DFT results

According to RPBE//r²SCAN+rVV10, the reaction O-Ni(C5H5)* + NH3 → O-Ni(NH2)* + CpH (co-reactant's ligand exchange; following O-H* + NiCp2 → O-Ni(C5H5)* + CpH; the grafted Ni is bonded to one O of the surface) on hydroxylated (101) surface of α-cristobalite SiO2, 4.9 OH nm⁻², all single silanols (1.63 nm² surface cell) (remark: not checked against measurements) has an adsorption energy before reaction (negative if bound) of -0.43 eV, a reaction energy (from the separated reactants to the separated products) of 1.18 eV, a reaction energy (from the separated reactants to the separated products, at the best site found) of 1.03 eV, a reaction energy (from the separated reactants to the adsorbed products, before desorption) of 1.14 eV and a desorption energy of the gaseous product of 0.04 eV.